{"formula": "ordered SnS₀.₄Se₀.₂Te₀.₄", "sg": "I4mm, tetragonal", "xc": "hybrid DFT (HSE06)", "calculated E_g (direct) [eV]": 0.546, "median energy of optical excitations [eV]": 1.629}